Computed values

## Cu2MoNi [P4mm, no. 99], (110) surface plane, 7.3 Å thick film
MS-PBEl results
workfunction: 4.3 eV

## As5In7SbSn [P1, no. 1], two widely spaced dopants
LDA results
calculated E_gap (HOMO-LUMO): 0.000 eV